AlC$_{2}$Hf$_{4}$Si (P-6m2) by MACE-MPA-0 (machine-learned potential) (remark: without LO-TO splitting) => highest phonon wavenumber at q = 0 (without LO–TO splitting) 460 cm-1
Al$_{2}$S$_{3}$ (C2/m) by rVV10 (remark: without LO-TO splitting) => highest phonon wavenumber at q = 0 (without LO–TO splitting) 520 cm-1